amorphous gallium zinc oxide with an atomic Ga:Zn ratio of 1:5, Zn atom (bonded to 4 O at 1.95 to 2.03 Å), no defects, quench #7 by r²SCAN with semicore states (remark: such values missed their lab check; a learned potential made the glass) => quadrupole coupling C_Q of ⁶⁷Zn 11.6 MHz